Simulation summary

Q: What does r2SCAN+D3(BJ) give for Sb4Se4TeS (space group P2/m, No. 10) (-1.5% biaxial strain in the (001) plane, other dimensions held) (remark: without LO-TO splitting)?
A: The highest optical phonon frequency at Γ is 216 1/cm.